{"compound": "Cs4HF2Br", "space_group": "Pmmm, no. 47", "method": "HSE06", "remark": "doubtful: the cell and its end members may not have kept one structure", "mixing energy relative to Cs4H3Br and Cs4F3Br in the Pmmm structure [meV atom⁻¹]": 17.81}